First-principles data

Crystal	Symmetry	System	Functional	Remark	Result
tetragonal VGeP	P4/nmm, tetragonal	at the lattice parameters of TaGeP	DFT-HSE06	without LO-TO splitting	highest phonon wavenumber at q = 0 (without LO–TO splitting) 354 1/cm
rhombohedral RbAgBr2	R-3m, rhombohedral	-	r2SCAN+SOC	-	ΔH_f -1.3 eV per atom
tetragonal Sr2LaNi	P4mm, tetragonal	at the lattice parameters of Ca2LaNi	HISS	-	density of states within about 0.2 eV of the Fermi energy 0.761 states/eV per atom; mean Fermi velocity ⟨v_F⟩ 3.037 10⁵ m/s
tetragonal manganese mononitride	-	+1.6% (001) biaxial strain	optPBE-vdW	-	V/N 9 Å^3/atom
rhombohedral NbGaF6	R-3, rhombohedral	-	DFT-HSE06	-	theoretical smallest valence-to-conduction band gap at the same k-point 4.365 eV
cubic TaNiSi	F-43m, cubic	external pressure of 15 GPa	LAK	-	density of states within about 0.2 eV of the Fermi energy 0.621 states/eV per atom; mean Fermi velocity ⟨v_F⟩ 4.276 10⁵ m/s
orthorhombic LuCoC2	Amm2, orthorhombic	-	DFT-PBEsol	-	density of states within about 0.2 eV of the Fermi energy 0.397 states/eV per atom
tetragonal InGeGaTe3	I4mm, tetragonal	+1% (100) biaxial strain	DFT-r2SCAN	-	strain-induced change in total energy 0.989 meV per atom; mean biaxial stress (tension positive) 0.604 GPa
Ba5SeS3Te	Cm	-	rev-vdW-DF2	-	theoretical smallest valence-to-conduction band gap at the same k-point 1.816 eV
tetragonal MgAs2	I4122, tetragonal	-	DFT-PBEsol	-	V/N 24 Å^3/atom
monoclinic HfZr2N	C2, monoclinic	+1% uniaxial deformation along [100]	DFT-r2SCAN	-	maximum distance from Hf to its first-shell neighbors 2.247 Å; average strain perpendicular to the loading direction -0.294 %
hexagonal Ru7Pt	P-6m2, hexagonal	-	DFT-PBEsol	-	V/N 14 Å^3/atom
tetragonal Rb2Cd2H4ClF	I4/mmm, tetragonal	-	rVV10	-	density of states within about 0.2 eV of the Fermi energy 0.071 states/eV per atom; G_H 19.20 GPa; modulus of elasticity (Hill average) 49.36 GPa; stiffness matrix element C11 100.6 GPa; stiffness matrix element C12 11.74 GPa; stiffness matrix element C13 16.66 GPa
cubic TaMo2	Fd-3m, cubic	-	DFT-PBEsol	-	directionally averaged bare plasma frequency 4.034 eV; direction-averaged ρλ 9.706 10⁻¹⁶ Ω m²; Poisson's ratio from the Hill-averaged bulk and shear moduli 0.396; longitudinal wave speed c_L in a polycrystal 5.119 km/s; isotropic aggregate V_S 2.124 km/s; Debye temperature derived from elastic moduli 280.4 K
rhombohedral ordered Hg0.75Zn0.25Se0.5Te0.5	R3m, rhombohedral	-	DFT-HSE06	-	V/N 31 Å^3/atom
NbOsSb	F-43m	-	MACE-MPA-0 (machine-learned potential)	-	V/N 20 Å^3/atom